r²SCAN predicts that Pb3SnSSe3 (space group Cm, No. 8) has a calculated smallest direct gap of 0.555 eV. evGW0@r2SCAN gives Mg6GeO8 (space group Fm-3m, No. 225) a calculated smallest direct gap of 7.440 eV. GLLB-SC gives BaPb2S3 (space group P-3m1, No. 164) a calculated smallest direct gap of 2.435 eV. DD-r2SCANH predicts that TeP2O6F2 (space group P-3, No. 147) has a calculated smallest direct gap of 6.890 eV.